DFT results

* polar orthorhombic (Pca21) HfO2 with Se on 1.56% of the anion sites, stress-free, Hf32O63Se cell: DFT (LDA) (remark: not checked against measurements) arithmetic mean of the Voigt and Reuss bulk moduli 231 GPa, Hill-averaged shear modulus 114 GPa
* Hf0.5Zr0.5O2 with the monoclinic P21/c structure and dual cation substitution by Ga (3.12%) and P (3.12%), stress-free, one quasi-random Hf15Zr15GaPO64 cell: r2SCAN+rVV10 (remark: not checked against measurements) arithmetic mean of the Voigt and Reuss bulk moduli 214 GPa, Hill-averaged shear modulus 89 GPa
* polar orthorhombic (Pca21) ZrO2 with Y on 3.12% of the cation sites, Gd on 3.12% of the cation sites and compensating vacancies on 1.56% of the O sites, stress-free, one quasi-random Zr30YGdO63 cell: r2SCAN+rVV10 (remark: not checked against measurements) arithmetic mean of the Voigt and Reuss bulk moduli 204 GPa, Hill-averaged shear modulus 100 GPa
* Hf0.5Zr0.5O2:(Y,H) in the polar Pca2₁ phase, 6.25% cation-site Y and 3.12% anion-site H, stress-free, one quasi-random Hf15Zr15Y2O62H2 cell: DFT (r2SCAN) (remark: not checked against measurements) arithmetic mean of the Voigt and Reuss bulk moduli 208 GPa, Hill-averaged shear modulus 106 GPa
* Hf0.5Zr0.5O2:(La,H) in the polar Pca2₁ phase, 6.25% cation-site La and 3.12% anion-site H, stress-free, one quasi-random Hf15Zr15La2O62H2 cell: r2SCAN+rVV10 (remark: not checked against measurements) arithmetic mean of the Voigt and Reuss bulk moduli 206 GPa, Hill-averaged shear modulus 106 GPa